| Compound | System | Method | Remark | Total electron ionization (EI) cross-section maximum [Å²] | E(σ<sub>max</sub>) for electron-impact ionization [eV] |
|---|---|---|---|---|---|
| gaseous CoO(OH)2 | name: dihydroxooxocobalt | binary-encounter-Bethe (BEB) theory on Hartree-Fock orbitals with an ωB97M-V threshold | not checked against measurements; its ionization threshold is unsure; Hartree-Fock's electronic state may differ from DFT's | 7.18 | 106 |